First-principles data

MnFe2Co3(110) surface in P4/mmm, #123 (8.0 Å thick layer) was studied in PBEsol, where its surface formation energy equals 2.77 J m⁻². W4Ru3Ir in Fmm2, #42 was studied in PBEsol, where its N(E) within ~0.4 eV of E_F equals 0.969 states/eV per atom and its excess enthalpy over a mechanical mixture of Pmma WIr and Pmma WRu equals -3.524 meV/atom.